Simulation summary

formula	case	method	remark	⁶⁷Zn quadrupole coupling C_Q (eQV_zz/h) [MHz]
amorphous InGaZnO4 of low density (4.75 g/cm³)	Zn atom (bonded to 4 O; 3.44 Å from the defect) at an O vacancy (charge 0; the missing O was bonded to 3 In; nearest metals In at 1.7 Å, In at 1.9 Å, In at 2.0 Å, Zn at 3.1 Å and Zn at 3.4 Å)	LAK on r2SCAN geometries	such values missed their lab check; a learned potential made the glass	-5.3